Compound  Symmetry  System  Method  Remark  Highest Γ-point phonon frequency [cm^-1]
orthorhombic Co4Ta3Ge2Si2  #71  -  GGA-PBEsol  without LO-TO splitting  460
4H-GeC  -  -1.5% axial strain in the [0001] direction  r²SCAN+D3(BJ)-ATM  without LO-TO splitting  814
orthorhombic AuTlSe  #63  -  BEEF-vdW  without LO-TO splitting  205
trigonal SnGeSb  #164  -  PET-MAD-S 1.6 (machine-learned potential)  without LO-TO splitting  238
Mn5Tl2Al  I4/mmm  -  GGA-PBEsol  not the ground state; without LO-TO splitting  358
monoclinic Ru2Ba4SO7  #12  -  PET-MAD-S 1.6 (machine-learned potential)  without LO-TO splitting  598
ZnLa2C2  I4/mmm  -  MACE-MPA-0 (machine-learned potential)  without LO-TO splitting  532
UCoGa5  P4/mmm  +3% uniaxial strain along [001]  PET-OMat-S (machine-learned potential)  without LO-TO splitting  241
monoclinic Ni2Pt6Ta  #12  -  EAM (force field)  without LO-TO splitting  203
tetragonal SnHg2S2Te  #139  -  PET-MAD-S 1.6 (machine-learned potential)  without LO-TO splitting  265
CrCo5  P4/mmm  -  MACE-MPA-0 (machine-learned potential)  without LO-TO splitting  226
trigonal Au4Ca3Sr  #156  -  GGA-PBEsol  without LO-TO splitting  218
Mg3HfTi2Ag6  Cmmm  -  MACE-MPA-0 (machine-learned potential)  without LO-TO splitting  230
trigonal Cd2BeSe2Te  #156  -  MACE-MPA-0 (machine-learned potential)  without LO-TO splitting  496
rhombohedral Sn3In2Cu3  #166  -  MACE-MPA-0 (machine-learned potential)  without LO-TO splitting  206
rhombohedral Hg7Se5Te2  #160  -  PET-OMAD-S (machine-learned potential)  without LO-TO splitting  172